Simulation summary

compound	system	theory	remark	energy relative to AbA Ba stacking [meV per unit cell]
antiparallel bilayer of boron phosphide on WS2 midway between AbA Ba and AbA Cb stacking	stacking listed bottom to top, anions in uppercase, layers strained to a common in-plane lattice constant	RPA@PBEsol on r²SCAN+rVV10 geometries	not checked against measurements; sensitive to the layer spacing, which this method didn't relax	-3.78